Calculated properties

DFT (r2SCAN) gives titanium disilicide (Fm-3m) a DOS at the Fermi level of 1.295 states/eV per atom and an avg. Fermi velocity vF of 3.350 10⁵ m/s. mBJ gives B3N2P (Imm2) (+1.6% uniaxial strain along [100], other dimensions held) a calculated min. direct gap of 1.905 eV. TPSS predicts that Zr3Si3N8 (R3) has a conduction-band effective mass of 1.04 m_e. DFT (r2SCAN) predicts that CHfNZr (R3m) has a density of electronic states g(E) within roughly 0.2 eV on either side of the Fermi level of 0.225 states/eV per atom and an avg. Fermi velocity vF of 8.969 10⁵ m/s.